crystal  symmetry  method  remark  result
LuInW2O8  P-3m1, trigonal  DFT-r2SCAN  doubtful  hole eff. mass (directional harmonic avg.) 2.046 m₀
MgZn3STe3  R3m, rhombohedral  DFT (LDA)  -  hole eff. mass (directional harmonic avg.) 0.229 m₀
Ga2AlInAs3Sb  Cm, monoclinic  AK13  -  hole eff. mass (directional harmonic avg.) 0.181 m₀
FeAlGa  Fdd2, orthorhombic  DFT-HSE06  -  hole eff. mass (directional harmonic avg.) 0.241 m₀; excess enthalpy over a mechanical mixture of Fddd FeAl2 and Fddd FeGa2 -25.73 meV/atom
Mg5Se2Te3  I-4m2, tetragonal  rMS-RPBEl  doubtful  hole eff. mass (directional harmonic avg.) 0.601 m₀
In2P2S2TeSe5  P1  SCAN+rVV10  -  hole eff. mass (directional harmonic avg.) 0.752 m₀
KRb2BP2  I4/mmm, tetragonal  TASK  doubtful  hole eff. mass (directional harmonic avg.) 1.439 m₀
Cd2Ga2O5  R3m  SCAN+rVV10  doubtful: the gap is so narrow that the bands may be inverted  hole eff. mass (directional harmonic avg.) 0.988 m₀
Ba2MgV2O8  R-3m, rhombohedral  AK13  doubtful  hole eff. mass (directional harmonic avg.) 2.406 m₀
Sb4Se4BrCl3  Cm, monoclinic  r2SCAN+D3(BJ)-ATM  -  hole eff. mass (directional harmonic avg.) 0.953 m₀; excess enthalpy over a mechanical mixture of P63mc SbSeCl and P63mc SbSeBr 0.740 meV/atom
Li2InGaO4  I-4, tetragonal  DFT-PBEsol  -  hole eff. mass (directional harmonic avg.) 0.984 m₀; polycrystalline shear modulus in the Voigt-Reuss-Hill approximation 33.47 GPa; isotropic Young's modulus in the Voigt–Reuss–Hill (VRH) scheme 88.39 GPa; stiffness matrix element C11 95.03 GPa; stiffness matrix element C12 67.78 GPa
CuAuZnSiSe4  I-4, tetragonal  r2SCAN+SOC  -  hole eff. mass (directional harmonic avg.) 0.234 m₀
Zn6Te5Se  Cm, monoclinic  DFT-r2SCAN  -  hole eff. mass (directional harmonic avg.) 0.267 m₀; highest phonon frequency at q = 0 for the cell used in the calculation 205.8 1/cm
Al4AsSb3  P3m1, trigonal  DFT-r2SCAN  -  hole eff. mass (directional harmonic avg.) 0.255 m₀
KRhO2  Fd-3m, cubic  TPSS  doubtful  hole eff. mass (directional harmonic avg.) 4.570 m₀
BaSrPH  P63mc, hexagonal  TASK  doubtful  hole eff. mass (directional harmonic avg.) 1.632 m₀